{"formula": "Ge2SSe", "sg": "P21/m", "case": "-2.4% uniaxial strain along [100]", "xc": "rev-vdW-DF2", "hole effective mass mh* harmonically averaged over directions [m₀]": 0.497, "energy difference ΔE with respect to the unstrained lattice [meV per atom]": 1.021, "stress along the uniaxial loading direction (positive for tension) [GPa]": -0.570}
{"formula": "SnPb2Se2Te", "sg": "P-3m1", "xc": "GGA-PBE", "remark": "doubtful: the gap is so narrow that the bands may be inverted", "hole effective mass mh* harmonically averaged over directions [m₀]": 0.089}
{"formula": "TiSi5N8", "sg": "I-4", "case": "at 9 gigapascals", "xc": "GFN1-xTB (tight binding)", "remark": "doubtful", "hole effective mass mh* harmonically averaged over directions [m₀]": 2.677}
{"formula": "Ca2ScSbO6", "sg": "I4/m", "xc": "GGA-PBEsol", "remark": "doubtful", "hole effective mass mh* harmonically averaged over directions [m₀]": 2.012}
{"formula": "BaSr2Hf3O9", "sg": "Cmmm", "xc": "GGA-PBE", "remark": "doubtful", "hole effective mass mh* harmonically averaged over directions [m₀]": 1.250}
{"formula": "SnGe2SiO8", "sg": "Pm", "case": "-4.5% uniaxial strain along [010]", "xc": "GGA-PBEsol", "hole effective mass mh* harmonically averaged over directions [m₀]": 1.372, "energy difference ΔE with respect to the unstrained lattice [meV per atom]": 26.85, "stress along the uniaxial loading direction (positive for tension) [GPa]": -20.12}
{"formula": "PbHgS2", "sg": "R3m", "xc": "PBE+D3", "hole effective mass mh* harmonically averaged over directions [m₀]": 0.484}
{"formula": "Pb2ZrGeN4", "sg": "Cm", "case": "-2% biaxial strain parallel to (100)", "xc": "DFT-LDA", "hole effective mass mh* harmonically averaged over directions [m₀]": 0.627, "energy difference ΔE with respect to the unstrained lattice [meV per atom]": 6.602, "average in-plane stress (σxx + σyy)/2 (tensile > 0) [GPa]": -3.418}